Calculated properties

PET-OMat-S (machine-learned potential) run on monoclinic HfSnS4 (#14) finished: lowest zone-centre optic mode frequency (negative when imaginary) = 39.07 cm⁻¹
PBEsol run on WMoFeB2 (Cmmm) finished: a = 8.063 Å, b-axis length = 8.075 Å, c-axis lattice parameter = 3.150 Å, ρ = 11.57 g cm⁻³, average nearest-neighbor distance ⟨dNN⟩ = 2.117 Å
PBE run on tetragonal TiNbN2 (#141) finished: N(E) within ~0.2 eV of EF = 0.438 states/eV per atom
PBEsol run on tetragonal CaRuO3 (#140) finished: net spin moment = 0.07 Bohr magnetons per atom